Calculated properties

formula & space group & system & theory & result \\
\hline
Cl$_{5}$F$_{3}$Pd$_{2}$ & Cm & -1.2% equibiaxial strain in (001) & GGA-PBEsol & total energy per atom referenced to zero strain 1.181 meV atom⁻¹; half-trace of the in-plane stress tensor (compression negative) -0.859 GPa \\
lithia (Li$_{2}$O) & Fm$\bar{3}$m & -0.5% uniaxial deformation along [001] & WC & total energy per atom referenced to zero strain 0.152 meV atom⁻¹; uniaxial stress σ (positive in tension) -0.967 GPa \\
AlAsGa$_{3}$N$_{3}$ & P3m1 & +2.4% [1$\bar{1}$00]/[11$\bar{2}$0] shear strain & PET-OMat-S (machine-learned potential) & total energy per atom referenced to zero strain 1.416 meV atom⁻¹; shear stress σ$_{s}$ 1.382 GPa \\
Hg$_{6}$MgSe$_{5}$Te$_{2}$ & R3m & -1.6% equibiaxial strain in (0001) & r²SCAN & total energy per atom referenced to zero strain 3.898 meV atom⁻¹; half-trace of the in-plane stress tensor (compression negative) -1.270 GPa \\
KCuCl2 & R-3m & -1% biaxial strain in the (0001) plane & SevenNet-l3i5 (machine-learned potential) & total energy per atom referenced to zero strain 0.152 meV atom⁻¹; half-trace of the in-plane stress tensor (compression negative) -0.062 GPa \\
Mg$_{2}$OS & Pmmn & -0.8% equibiaxial strain in (001) & GGA-PBEsol & total energy per atom referenced to zero strain 1.347 meV atom⁻¹; half-trace of the in-plane stress tensor (compression negative) -1.694 GPa \\
β-magnesium silicide & - & ε$_{biax}$ = +2% in the (111) plane, all other strains zero & N12 & total energy per atom referenced to zero strain 7.805 meV atom⁻¹; half-trace of the in-plane stress tensor (compression negative) 3.010 GPa \\
Be2PN3 & Cmc21 & +1.5% uniaxial strain along [001], other dimensions held & GGA-PBEsol & total energy per atom referenced to zero strain 2.995 meV atom⁻¹; uniaxial stress σ (positive in tension) 8.104 GPa \\
Al$_{5}$N$_{2}$P$_{3}$ & R3m & -1.6% uniaxial deformation along [11$\bar{2}$0] & GGA-PBEsol & total energy per atom referenced to zero strain 1.709 meV atom⁻¹; uniaxial stress σ (positive in tension) -2.215 GPa \\
AsGa$_{3}$P$_{2}$ & P3m1 & ε$_{biax}$ = +3% in the (0001) plane, all other strains zero & MACE-MPA-0+D3(BJ) (machine-learned potential) & total energy per atom referenced to zero strain 22.29 meV atom⁻¹; half-trace of the in-plane stress tensor (compression negative) 5.282 GPa \\
wurtsalt N$_{2}$ZnZr & P3m1 & +1.5% equibiaxial strain in (0001) & r²SCAN & total energy per atom referenced to zero strain 7.432 meV atom⁻¹; half-trace of the in-plane stress tensor (compression negative) 6.454 GPa \\
In2SeS & Cm & +1% uniaxial strain along [010] & MACE-MPA-0+D3(BJ) (machine-learned potential) & total energy per atom referenced to zero strain 0.432 meV atom⁻¹; uniaxial stress σ (positive in tension) 0.552 GPa \\
aluminium niobate (AlNbO$_{4}$) & Cmmm & -3% uniaxial deformation along [100] & SCAN & total energy per atom referenced to zero strain 19.39 meV atom⁻¹; uniaxial stress σ (positive in tension) -20.02 GPa \\
LuMo$_{5}$ & P4/mmm & -0.5% uniaxial deformation along [100] & PET-OMAD-S (machine-learned potential) & total energy per atom referenced to zero strain 0.312 meV atom⁻¹; uniaxial stress σ (positive in tension) -1.232 GPa \\
AlBN$_{2}$ & Pmn2$_{1}$ & -1% equibiaxial strain in (001) & GGA-PBEsol & total energy per atom referenced to zero strain 3.163 meV atom⁻¹; half-trace of the in-plane stress tensor (compression negative) -6.223 GPa \\
MgNOSc & P4/mmm & +1.2% uniaxial deformation along [001] & PET-MAD-S 1.6 (machine-learned potential) & total energy per atom referenced to zero strain 1.286 meV atom⁻¹; uniaxial stress σ (positive in tension) 3.288 GPa \\
MgTa2O6 & P42/mnm & +0.8% uniaxial strain along [110] & GGA-PBEsol & total energy per atom referenced to zero strain 0.797 meV atom⁻¹; uniaxial stress σ (positive in tension) 2.789 GPa \\
Ba$_{3}$O$_{9}$SrTa$_{2}$ & P$\bar{3}$m1 & +1% equibiaxial strain in (0001) & GGA-PBEsol & total energy per atom referenced to zero strain 1.696 meV atom⁻¹; half-trace of the in-plane stress tensor (compression negative) 1.742 GPa \\
I$_{5}$LiSn$_{2}$ & C2 & +2% uniaxial deformation along [100] & r²SCAN & total energy per atom referenced to zero strain 0.784 meV atom⁻¹; uniaxial stress σ (positive in tension) 0.304 GPa \\
zinc blende beryllium sulphide & - & -1.5% equibiaxial strain in (001) & PET-OMat-S (machine-learned potential) & total energy per atom referenced to zero strain 3.614 meV atom⁻¹; half-trace of the in-plane stress tensor (compression negative) -2.691 GPa \\
Cd$_{2}$MgS$_{3}$ & P3m1 & +1.2% equibiaxial strain in (0001) & PET-OMAD-S (machine-learned potential) & total energy per atom referenced to zero strain 1.990 meV atom⁻¹; half-trace of the in-plane stress tensor (compression negative) 1.105 GPa \\
AgCNS & C2/c & +1.5% [010]/[100] shear strain & GGA-PBEsol & total energy per atom referenced to zero strain 0.210 meV atom⁻¹; shear stress σ$_{s}$ 0.259 GPa \\
zinc blende boron phosphide & - & uniaxial strain ∥ [110]: +2%, transverse dimensions constant & CHGNet 0.3.0 (machine-learned potential) & total energy per atom referenced to zero strain 1.765 meV atom⁻¹; uniaxial stress σ (positive in tension) 1.964 GPa \\
Ag$_{3}$AsSe$_{4}$ & P$\bar{4}$3m & -0.8% equibiaxial strain in (111) & HSE & total energy per atom referenced to zero strain 0.697 meV atom⁻¹; half-trace of the in-plane stress tensor (compression negative) -0.530 GPa \\